Crystal  System  Method  Remark  Result
SiO2 on (110)-oriented Si  Si dangling bond (backed by three Si, a centre of the Pb family) near the interface, 0.9 Å into the Si from interface 1, total charge 0, reaction: Si• + H2 → Si-H + H  LC-ωPBE  one path at one site in one model; the released atom ends up bonded, not free; the same calculation in HSE06 missed its lab check  ETS − EIS 0.87 eV; reverse energy barrier 0.83 eV; ΔE_rxn 0.04 eV
an O vacancy near the interface of amorphous SiO2 on amorphous InGaZnO4  0.8 Å into the amorphous InGaZnO4 from interface 1, total charge +2, reaction: among the atoms of H in the O vacancy + H on a nearby anion, a step that breaks In-O, Zn-O, Zn-O, O-H and Si-H and forms Ga-O, In-O, Zn-O, O-H and Si-H  r²SCAN  one path at one site in one model; a more direct path may be much lower; more than one step, with one saddle converged; the reactants have a lower arrangement; not checked against measurements  ETS − EIS 0.24 eV
O vacancy near the interface of HfO2/SiO2 on the (001) surface of Si  0.3 Å into the Si from interface 1, the upper (001) face of Si against SiO2, total charge 0, reaction: Si-Si + H2 → Si-H + H-Si  RPBE  one path at one site in one model; not checked against measurements  ETS − EIS 2.40 eV; reverse energy barrier 1.37 eV; ΔE_rxn 1.03 eV
interfacial Si dangling bond with two Si and one O neighbours at SiO2 on Si0.75Ge0.25(001) coherently strained to Si  0.7 Å into the Si0.75Ge0.25 from interface 2, total charge +1, reaction: Si-H + H in a bond of the channel → bare Si + H2  HISS  one path at one site in one model; the H2 is bound to the site; the same calculation in HSE06 missed its lab check  ETS − EIS 1.36 eV; reverse energy barrier 0.91 eV; ΔE_rxn 0.45 eV